DFT results

Task: estimate the WC result for Cs2Na2Mg4SbAs3 [I4mm] (-3.6% biaxial strain in the (001) plane).
Answer: strain-induced change in total energy 15.44 meV per atom and avg. in-plane stress (+ = tension) -2.433 GPa

Task: estimate the optB86b-vdW result for AlGe2Sb [I-42d] (+1.6% biaxial strain in the (001) plane).
Answer: strain-induced change in total energy 3.483 meV per atom and avg. in-plane stress (+ = tension) 1.276 GPa

Task: estimate the optB86b-vdW result for MgY₃N [Pm3̄m] ((001) in-plane biaxial strain of +1.5%).
Answer: strain-induced change in total energy 4.150 meV per atom and avg. in-plane stress (+ = tension) 1.881 GPa

Task: estimate the vdW-DF-cx result for Pb4SnS4Se [R-3m] (+2% biaxial strain in the (0001) plane).
Answer: strain-induced change in total energy 4.824 meV per atom and avg. in-plane stress (+ = tension) 1.492 GPa

Task: estimate the PET-OMat-S (machine-learned potential) result for AlInGa₂N₂As₂ [Pm] ((001) in-plane biaxial strain of +3%).
Answer: strain-induced change in total energy 17.28 meV per atom and avg. in-plane stress (+ = tension) 4.995 GPa

Task: estimate the rVV10 result for In₂Ga₂SSe₃ [Pm] ((001) in-plane biaxial strain of -2%).
Answer: strain-induced change in total energy 5.948 meV per atom and avg. in-plane stress (+ = tension) -1.808 GPa

Q: What does BLYP+D3(BJ) give for InAl4P5 [R3m] (+0.5% biaxial strain in the (0001) plane)?
A: The strain-induced change in total energy is 0.609 meV per atom and the avg. in-plane stress (+ = tension) is 0.881 GPa.

Task: estimate the PET-OMat-S (machine-learned potential) result for MgZnS₂ [P4̄m2] (biaxially strained by +2% in the (001) plane, cell otherwise fixed).
Answer: strain-induced change in total energy 6.843 meV per atom and avg. in-plane stress (+ = tension) 2.440 GPa